crystal  space group  case  theory  remark  result
WO(P2O7)  C2/m  F on O's site, site 4i at 0.01 0 0.76  r2SCAN+rVV10 with HSE06 band edges  further charges may be stable; Its formation energy is below zero at every Fermi level, so either the crystal takes up this defect in bulk, or a competing phase that would limit it isn't listed  unpaired electrons (charge +1) 0.00; unpaired electrons (charge 0) 1
tetragonal BaSrAg2Te2F2  #99  Cd_{Ag}  r2SCAN with HSE06 band edges  -  unpaired electrons (charge +1) 0.00; unpaired electrons (charge 0) 1; unpaired electrons (charge -1) 0.00